Simulation summary

| crystal | space group | method | result |
|---|---|---|---|
| ZnFeF₄ | Cmmm, #65 | r²SCAN+U | largest atomic magnetic moment 3.47 μB; saturation magnetic polarisation J_s 0.00 T; energy by which FM order is favored over the best competing order -1 meV per magnetic atom |
| antiperovskite Mn₃IrN | Pm3̄m, #221 | r2SCAN | largest atomic magnetic moment 3.18 μB; saturation magnetic polarisation J_s 0.00 T; unsigned degree of spin polarisation at E_F 0.00 %; energy by which FM order is favored over the best competing order -235 meV per magnetic atom |
| Cu3RuO6 | R-3 | r2SCAN | largest atomic magnetic moment 1.20 μB; saturation magnetic polarisation J_s 0.12 T; unsigned degree of spin polarisation at E_F 93 %; energy by which FM order is favored over the best competing order 33 meV per magnetic atom |
| Ba₃MgRe₂O₉ | P3̄m1, #164 | r2SCAN | largest atomic magnetic moment 0.71 μB; saturation magnetic polarisation J_s 0.00 T; energy by which FM order is favored over the best competing order -85 meV per magnetic atom |
| Gd2ZrO5 | Cmcm | r2SCAN | largest atomic magnetic moment 6.83 μB; saturation magnetic polarisation J_s 0.00 T; energy by which FM order is favored over the best competing order -4 meV per magnetic atom |
| SrLaFeRuO₆ | Pc, #7 | r2SCAN | largest atomic magnetic moment 3.74 μB; saturation magnetic polarisation J_s 0.00 T; energy by which FM order is favored over the best competing order -1 meV per magnetic atom |
| UHf₄C₅ | R3̄m, #166 | r2SCAN | largest atomic magnetic moment 1.09 μB; saturation magnetic polarisation J_s 0.00 T; unsigned degree of spin polarisation at E_F 0.00 %; energy by which FM order is favored over the best competing order -6 meV per magnetic atom |
| CoNb₃Se₆ | P6₃22, #182 | r2SCAN | largest atomic magnetic moment 2.12 μB; saturation magnetic polarisation J_s 0.00 T; unsigned degree of spin polarisation at E_F 0.00 %; energy by which FM order is favored over the best competing order -16 meV per magnetic atom |